Calculations on an O atom (bonded to 2 In and 1 Ga; 3.70 Å from the defect) at interstitial H (charge -1; as H on metal; nearest metals Ga at 1.8 Å, In at 2.0 Å, Ga at 2.9 Å, In at 2.9 Å and In at 3.0 Å) in InGaZnO$_4$ in the amorphous phase with r²SCAN (remark: such values missed their lab check; a learned potential made the glass; usually not the lowest form at this charge) yield a quadrupole coupling C_Q of ¹⁷O of 3.35 MHz and a field-gradient asymmetry η of 0.33.

Calculations on the reaction C2H5S* → C2H5* + S* at a full inhibitor layer of ethanethiol (bound by EtSH → C2H5S* + ½ H2; 5.9 per nm²) on clean (110) facet of Mo (A = 1.54 nm² per cell) with RPBE//r2SCAN+rVV10 (remark: r2SCAN+rVV10 missed its lab check on layers' densities and losses) yield an activation barrier of 1.06 eV.

With r2SCAN+rVV10, we obtain for the reaction Si-N + HF → Si-F + H-N of one molecule with one Si-N bond in Si-rich a-SiN:H with 13 at.% H (Si$_{52}$N$_{56}$H$_{16}$ model) (at one 1.79 Å bond picked for a low product, with the attacked Si bonded to 3 N and 1 Si, and the leaving N to 3 Si at angles of 111° and 128° to the bond) (remark: barely checked against measurements; the glass is a bond-switching model; probably about 0.2 eV too low, to judge by coupled cluster on molecules; the highest of 2 saddles) a transition-state energy (relative to the free gas and the empty glass) of 0.10 eV and an activation barrier (from the molecule's lowest state beside the bond) of 0.40 eV.

Calculations on the reaction Al* + 3 F* + 2 SiI4(g) → Al vacancy + AlFI2(g) + 2 SiFI3(g) at a top Al atom (originally bonded to 2 O and 2 F) on a-Al$_2$O$_3$ with 7.2 F/nm² (surface area of 1.11 nm² per cell) with RPBE//r2SCAN+rVV10 (remark: r2SCAN+rVV10 missed its lab check on which materials etch; one patch of a glass that a learned potential made; the surface is metastable, as it has a lower form) yield an overall reaction energy per atom removed of 1.34 eV.

Calculations on interstitial O at the coincidence interface of tetragonal WSi$_2$(110) with Ti-terminated TiN(111) (1 solute per 0.71 nm², 4:9 surface unit cell match, twist angle 0.2°, TiN strain 1.2% and 0.4%) with RPBE (remark: the same calculation in r2SCAN missed its lab check; an idealized interface, with no sites tried inside the TiN; the conductor would break within itself first) yield a Rice-Wang change in the work of separation per solute atom (negative if embrittling) (solute on the TiN fracture surface) of -3.05 eV.

With ωB97M-V/SMD//B3LYP-D4 with no outer waters, we obtain for the [Bi(OH)(H2O)5]2+ cation in aqueous media (pentagonal pyramidal, singlet) a HOMO energy of -11.150 eV, a LUMO energy (may be a diffuse state) of 0.528 eV, a continuum solvation energy of -963.4 kJ/mol and a dipole moment (about the center of mass) of 5.68 D.

Calculations on tricarbonyl(trimethylenemethane)ruthenium adsorbed on a full inhibitor layer of ethanol (bound by EtOH + OH* → C2H5O* + H2O; 4.1 per nm²), less one molecule per cell, on amorphous TiO$_2$ with 4.1 OH/nm² (1.46 nm² supercell, gas pressure 10 Pa) with transition-state theory on optB88-vdW//r2SCAN+rVV10 (remark: not checked against measurements; one patch of a glass that a learned potential made; with estimated vibrations) yield a log10 of the equilibrium fractional coverage by the intact molecule, ignoring reactions (250 °C) of -6.7.

With harmonic transition-state theory on RPBE//rev-vdW-DF2, we obtain for the reaction Ti(N(CH3)2)2Cl2* → Ti(N(CH3)2)2Cl* + Cl* on Al-terminated Al3Ti(110) a log10 of the forward rate constant in s⁻¹ (200 °C) of 9.1, a log10 of the forward rate constant in s⁻¹ (300 °C) of 9.8, a log10 of the forward rate constant in s⁻¹ (400 °C) of 10.4, a log10 of the backward rate constant in s⁻¹ (300 °C, per site at unit coverages) of 6.5 and a log10 of the reaction probability per collision from the gas (300 °C) of -11.1.

Calculations on La-doped anatase TiO$_2$ with 2 La on the Ti sublattice and 2 H at interstitial sites per 8 f.u. (lowest-energy config. found, stress = 0, SG P$\bar{1}$) with HSE06 on r2SCAN+rVV10 geometries (remark: not checked against measurements; the anatase cell is partly reconstructed) yield a computed band gap of 4.2 eV.

Calculations on the reaction [C6H13S]* + HfCl4 → Cl* + [C6H13S]HfCl3 at a full inhibitor layer of hexanethiol (bound by HexSH → C6H13S* + ½ H2; 6.1 per nm²), less one molecule per cell, on bare W(110) (1.48 nm² cell, gas at 10 Pa) with transition-state theory on optB88-vdW//r2SCAN+rVV10 (remark: not checked against measurements; from a constrained structure, not a true saddle; the reference layer relaxed to a lower form; the top may be a constrained point on the way into the layer; with estimated vibrations) yield a log10 of the net rate per site in s⁻¹, ignoring competing reactions (150 °C) of -22.5, a log10 of the net rate per site in s⁻¹, ignoring competing reactions (250 °C) of -18.1 and a log10 of the net rate per site in s⁻¹, ignoring competing reactions (350 °C) of -15.2.

Calculations on the point defect Va$_{Mo}$ in 2H-MoS$_2$ (M$_{tot}$ = 1 μ_B at q = -1, M$_{tot}$ = 0 μ_B at q = -2) with DD-r2SCAN (remark: the spin is unsure; an unsure charge correction) yield a mass-weighted displacement ΔQ between the charge states (-1/-2) of 1.47 amu^½ Å and a largest displacement of an atom between the charge states (-1/-2) of 0.06 Å.

With rev-vdW-DF2, we obtain for the reaction CHCHCHCHC* + O* → CCHCHCHC* + OH* on Ru(0001) (remark: this method missed its lab check) an activation barrier from the separately adsorbed reactants of 1.41 eV.